DFT results

## cubic Sc2O3 (Ia-3), F on O's site next to N on O's site, charge 0, C1 symmetry
HSE06 at r²SCAN's lattice results
interatomic distance d_N–Sc from the defect N, averaged over 4 adjacent Sc atoms: 2.072 angstrom
interatomic distance d_F–Sc from the defect F, averaged over 2 adjacent Sc atoms: 2.172 angstrom